Simulation summary

Crystal	Space group	System	Method	Result
AlxB1−xP (x = 0.923)	No. 216	disordered solid solution	hybrid DFT (HSE06)	computed band gap in the presence of spin-orbit coupling 2.16 eV; computed bandgap bowing coefficient b 1.18 eV
rhombohedral Sr2PtAl	No. 160	-	r2SCAN+rVV10	computed band gap in the presence of spin-orbit coupling 0.00 eV